Calculated properties

Compound; Space group; Functional; Volume [Å³ per atom]
Ag3 In8 Sr3; Immm, #71; DFT (r2SCAN); 25.9
Bi1 Ca8 Mo15 O32; C2/m, #12; r2SCAN+U; 13.1